DFT results

HSE06 at r²SCAN's lattice gives Si on Ga's site in InGaZnO4 (space group P2/m) (Ga and Zn ordered in rows, charge +1, Cs symmetry) a ⟨d(Si–O)⟩ over 4 O neighbors of the defect Si of 1.659 Å.

HSE06 gives an O vacancy holding one H in amorphous In-Ga-Zn oxide (In:Ga:Zn = 1:1:2) (mean over 4 sites with 2 Ga + 1 Zn around the site) (remark: a learned potential made the glass; not checked against measurements) a ΔE_fill per H from H2 gas, empty vacancy q = 0, filled vacancy q = +1, EF at CBM (negative = energetically favourable) of -0.22 eV.

rev-vdW-DF2//r²SCAN+rVV10 predicts that AlEt2Cl adsorbed on hydroxylated α-Al2O3(0001), with 15.3 bridging OH per nm² (coverage 0.73 per nm², intact) (remark: not checked against measurements; counts from the monomer, though the vapour can be largely dimers) has an E_ads (negative for stable adsorption) of -1.81 eV.

RPBE on rescaled r²SCAN geometries predicts that the V_Co–O complex in cobalt monoaluminide (space group Pm-3m) (O next to 1 Co and 4 Al) (remark: not checked against measurements; run without spin, though r2SCAN would give the crystal moments) has a binding energy of interstitial oxygen to the vacancy excluding ZPE (positive for attraction) of 1.86 eV and a vacancy trap binding energy for the oxygen interstitial (attraction positive, r2SCAN ZPVE included) of 1.86 eV.

ωB97M-V//PBE0-D3(BJ) gives gaseous RhCp(CO)(PH3) a ground-state spin multiplicity of 1.

r²SCAN predicts that a Zn atom (bonded to 4 O; 2.55 Å from the defect) at an O vacancy holding one H (charge +1; as H on metal; the missing O was bonded to 4 Zn; nearest metals Zn at 2.1 Å, Zn at 2.3 Å, Zn at 2.4 Å, Zn at 2.6 Å and Zn at 3.3 Å) in amorphous In-Ga-Zn oxide (In:Ga:Zn = 1:1:4) (remark: not checked against measurements; a learned potential made the glass; includes a lasting rearrangement of the glass; without the cell's charged background, about 0.2 eV higher per unit of positive charge; with the core hole its sign may differ) has an initial-state ΔBE(Zn 1s) vs. the Zn mean in the defect-free film of 0.17 eV and an initial-state contribution to the Zn 1s binding energy shift, referenced to the same atom with no defect present of 0.34 eV.

HSE06 (partly with r²SCAN force constants) + T-matrix and Boltzmann transport predicts that sulfur on the phosphorus site in cubic indium monophosphide (space group F-43m) (charge +1, no free-carrier scattering, 1e20 defects/cm³) (remark: the same calculation in r2SCAN missed its lab check on dopants that give free carriers; the defect's scattering is probably a little low) has a mean phonon-defect scattering rate τ⁻¹ at a frequency of 0.5 THz of 0.0027 ns⁻¹, a mean phonon-defect scattering rate τ⁻¹ at a frequency of 1 THz of 0.091 ns⁻¹, a mean phonon-defect scattering rate τ⁻¹ at a frequency of 1.5 THz of 2.0 ns⁻¹, a mean phonon-defect scattering rate τ⁻¹ at a frequency of 2 THz of 12 ns⁻¹ and a mean phonon-defect scattering rate τ⁻¹ at a frequency of 3 THz of 4.1 ns⁻¹.

r²SCAN+rVV10 gives the reaction [C3H8Si]H* + RuO4 → [C3H8Si]ORuO2(OH)* at a full inhibitor layer of (dimethylamino)trimethylsilane (bound by SiMe3(NMe2) + H* → SiC3H9* + C2H7N; 0.7 per nm²) on methyl-terminated amorphous SiO2 with residual OH (2.8 Si-CH3 and 1.4 OH per nm²), a model of SiOCH (1.45 nm² cell) (remark: not checked against measurements; an unconfirmed saddle; one patch of a glass that a learned potential made; the slab may have a lower form) an apparent activation energy relative to the separated reactants of 0.76 eV and an activation energy Ea referenced to the adsorbed state of 1.36 eV.

harmonic transition-state theory on optB88-vdW//rev-vdW-DF2 gives the step in which adsorbed Al(CH3)3 and adsorbed RuCl2(CO)3 react to give adsorbed Al(CH3)3Cl and adsorbed RuCl(CO)3 on Al-terminated RuAl(100) (remark: the same calculation in rev-vdW-DF2 missed its lab check on barriers; an adsorbate has partly split; no saddle, as the path falls straight to the products) a log10 of the reverse rate coefficient in s⁻¹ per surface site at 300 °C, for unit coverages of the reacting species of 8.8.

rev-vdW-DF2 gives the surface reaction cyclo[C(C(CH3)2)CH(O)CHC(CH2)CHCH](a) → cyclo[C(C(CH2)(CH3))CH(O)CHC(CH2)CHCH](a) + H(a) on the Ru(0001) facet (remark: not checked against measurements) a ΔE_rxn (species adsorbed separately) of -0.76 eV.

PBEsol + dilute-defect thermodynamics gives Zr4Al3 (space group P6/mmm) (0.2 at.% excess Zr) (remark: the same calculation in r2SCAN missed its lab check on diffusion in compounds; a lower path may exist) a total effective activation energy (vacancy formation plus migration) for diffusion perpendicular to the c axis by Zr vacancies at 300 °C of 5.66 eV, a basal-plane apparent activation energy for diffusion by the Al interstitial mechanism at 300 °C, formation plus migration of 5.13 eV and a basal-plane apparent activation energy for diffusion by the Zr interstitial mechanism at 300 °C, formation plus migration of 4.33 eV.

r²SCAN-D4/SMD//B3LYP-D4 gives the aqueous cleavage of the Ge-Si bond of GeH(SiH3)F-SiH3 (a cluster model of SiGe) by HF (3 further explicit waters, etchant at 1 mol/L, an alternative to the lowest path found, direct path with no adduct) (remark: this method missed its lab check; ωB97M-V's barriers for Ge and SiGe are far above those from measured etch rates) an effective activation Gibbs energy at 25 °C (maximum rise above the lowest preceding minimum, reactants included) of 148.4 kJ/mol.